Simulation summary

AlRuBa₂O₆ in Fm-3m
functional: HSE12
remark: not the ground state
shear modulus (Hill average): 105.1 GPa
Young's modulus (Hill average): 264.4 GPa
elastic constant C11: 271.4 GPa
elastic constant C12: 137.5 GPa
elastic constant C44: 142.2 GPa
largest spin moment on one atom: 1.815 μB

ZnPbP2 in I-42d
functional: PET-OMAD-S (machine-learned potential)
shear modulus (Hill average): 29.59 GPa
Young's modulus (Hill average): 76.42 GPa
elastic constant C11: 85.00 GPa
elastic constant C12: 47.97 GPa
elastic constant C13: 48.48 GPa
elastic constant C33: 89.31 GPa

RbTe in Pbam
functional: DFT-r2SCAN
shear modulus (Hill average): 8.93 GPa
Young's modulus (Hill average): 22.22 GPa
Poisson's ratio (Hill average): 0.244
longitudinal speed of sound in a polycrystal: 2.452 km/s
transverse speed of sound in a polycrystal: 1.427 km/s

Cu3ScIn2O6 in C2/m
functional: DFT-r2SCAN
shear modulus (Hill average): 39.06 GPa
Young's modulus (Hill average): 107.3 GPa
highest zone-centre vibration of the computed cell: 675.9 cm⁻¹
energy of mixing from CuInO2 and CuScO2 in the R-3m structure: 19.02 meV/atom
Poisson's ratio (Hill average): 0.374
longitudinal speed of sound in a polycrystal: 5.798 km/s

SrBa₂NSb in P4/mmm
functional: PET-MAD-S 1.6+D3(BJ) (machine-learned potential)
shear modulus (Hill average): 31.97 GPa
Young's modulus (Hill average): 78.02 GPa
elastic constant C11: 93.50 GPa
elastic constant C12: 17.11 GPa
elastic constant C13: 25.97 GPa
elastic constant C33: 93.45 GPa

InLaS₂ in Amm2
functional: PET-OMAD-S (machine-learned potential)
shear modulus (Hill average): 25.03 GPa
Young's modulus (Hill average): 65.38 GPa
Poisson's ratio (Hill average): 0.306
longitudinal speed of sound in a polycrystal: 3.962 km/s
transverse speed of sound in a polycrystal: 2.095 km/s
elastic Debye temperature: 244.7 K

CdPb₃SeTe₃ in Amm2
functional: GFN1-xTB (tight binding)
remark: doubtful: it relaxed to a cell whose proportions differ from the given one's by over 8%
shear modulus (Hill average): 30.29 GPa
Young's modulus (Hill average): 79.96 GPa
Poisson's ratio (Hill average): 0.320
longitudinal speed of sound in a polycrystal: 3.648 km/s
transverse speed of sound in a polycrystal: 1.878 km/s
elastic Debye temperature: 204.0 K

FeRuZrSc in F-43m
functional: PET-OMat-S (machine-learned potential)
shear modulus (Hill average): 60.82 GPa
Young's modulus (Hill average): 159.6 GPa
elastic constant C11: 254.2 GPa
elastic constant C12: 85.04 GPa
elastic constant C44: 48.65 GPa
Poisson's ratio (Hill average): 0.312

GaAs₂ in Pa-3
functional: DFT-r2SCAN
shear modulus (Hill average): 35.36 GPa
Young's modulus (Hill average): 90.85 GPa
elastic constant C11: 123.0 GPa
elastic constant C12: 43.83 GPa
elastic constant C44: 32.79 GPa
Poisson's ratio (Hill average): 0.284

Bi₂ErLi₃ in P-3m1
functional: PET-OMat-S (machine-learned potential)
shear modulus (Hill average): 24.67 GPa
Young's modulus (Hill average): 60.77 GPa
elastic constant C11: 76.64 GPa
elastic constant C12: 16.80 GPa
elastic constant C13: 22.23 GPa
elastic constant C33: 64.35 GPa

Nb3Ru in Pm-3n
functional: DFT-PBEsol
shear modulus (Hill average): 78.14 GPa
Young's modulus (Hill average): 210.2 GPa
elastic constant C11: 394.4 GPa
elastic constant C12: 142.0 GPa
elastic constant C44: 56.10 GPa
highest zone-centre vibration of the computed cell: 304.9 cm⁻¹

CdZn₃Mg₂Se₄Te₂ in P1
functional: DFT-PBEsol
shear modulus (Hill average): 19.07 GPa
Young's modulus (Hill average): 50.90 GPa
highest zone-centre vibration of the computed cell: 287.0 cm⁻¹
energy of mixing from MgZn2Se2Te and MgCd2Se2Te in the Cm structure: 0.109 meV/atom
Poisson's ratio (Hill average): 0.334
longitudinal speed of sound in a polycrystal: 3.971 km/s

AlW₄MgC₂ in P-6m2
functional: MACE-MPA-0 (machine-learned potential)
shear modulus (Hill average): 65.96 GPa
Young's modulus (Hill average): 172.5 GPa
elastic constant C11: 236.2 GPa
elastic constant C12: 115.5 GPa
elastic constant C13: 105.8 GPa
elastic constant C33: 218.9 GPa

Al₂MoTi₃ in P-3m1
functional: DFT-HSE06
shear modulus (Hill average): 83.82 GPa
Young's modulus (Hill average): 212.6 GPa
elastic constant C11: 285.3 GPa
elastic constant C12: 109.3 GPa
elastic constant C13: 71.59 GPa
elastic constant C33: 300.4 GPa

Zn₃Hg₃S₄Te₂ in Cm
functional: DFT-PBEsol
shear modulus (Hill average): 19.94 GPa
Young's modulus (Hill average): 53.60 GPa
highest zone-centre vibration of the computed cell: 302.9 cm⁻¹
Poisson's ratio (Hill average): 0.344
longitudinal speed of sound in a polycrystal: 3.577 km/s
transverse speed of sound in a polycrystal: 1.746 km/s

WPtPbO₆ in P312
functional: PET-OMAD-S (machine-learned potential)
shear modulus (Hill average): 36.54 GPa
Young's modulus (Hill average): 97.94 GPa
elastic constant C11: 184.4 GPa
elastic constant C12: 101.4 GPa
elastic constant C13: 75.57 GPa
elastic constant C33: 104.2 GPa